{"formula": "bixbyite indium sesquioxide", "sg": "Ia-3, No. 206", "case": "silicon–nitrogen defect pair (Si_In–N_O), charge +1, spin 1/2, on the In site with 6 O at a mean 2.19 Å, about C1 symmetry, nucleus: In with 1 N at 2.08 Å and 5 O at 2.16 to 2.48 Å, 2.08 Å from the atom with the most spin", "xc": "HSE06 hybrid DFT", "remark": "this charge is never the stable one; the isotropic part lacks core polarization", "principal ¹¹⁵In hyperfine coupling constant of smallest magnitude [MHz]": -255, "A(¹¹⁵In) principal value (second largest in magnitude) [MHz]": -258, "largest-magnitude principal component of the indium-115 hyperfine interaction [MHz]": -266}
{"formula": "Ge:P (Fd-3m, 3.12 at.% substitutional, N_P = 1.4×10²¹ cm⁻³)", "case": "periodic arrangement of neutral dopant atoms, undoped bulk r2SCAN cell dimensions, without spin-orbit coupling, E_CBM evaluated at L", "xc": "HSE06 on r²SCAN geometries", "remark": "this method missed its lab check", "Burstein–Moss shift of the undoped host at the same electron concentration in the rigid-band approximation [eV]": 0.596, "optical mass for the same number of electrons added to the frozen bands of the undoped host [m_0]": 0.203, "unscreened plasma frequency ħω_p (rigid-band model of the undoped host, same electron density) [eV]": 3.05}
{"formula": "interstitial B at the coincidence interface of RuAl(110) with N-terminated TiN(111)", "case": "one solute per 1.64 nm² of interface, lattice-matched at 13:21 surface cells with a 11.3° twist, mismatch strain of 1.7% and -1.2% taken up by TiN", "xc": "GGA-PBEsol", "remark": "the same calculation in r2SCAN missed its lab check; an idealized interface, with no sites tried inside the TiN", "Rice-Wang embrittlement energy per solute atom, signed negative for embrittlers and positive for cohesion enhancers, solute ending up on the TiN fracture surface [eV]": -2.12}
{"formula": "OH-terminated amorphous SiO₂ (4.1 OH nm⁻²)", "case": "MoCl5 adsorbed on a full inhibitor layer of (dimethylamino)trimethylsilane (bound by SiMe3(NMe2) + H* → SiC3H9* + C2H7N; 2.8 per nm²), less one molecule per cell,, A = 1.45 nm² per cell", "xc": "rev-vdW-DF2//r²SCAN+rVV10", "remark": "not checked against measurements; one patch of a glass that a learned potential made; the slab has a lower form", "E_ads of the molecule (negative = bound) [eV]": -0.58}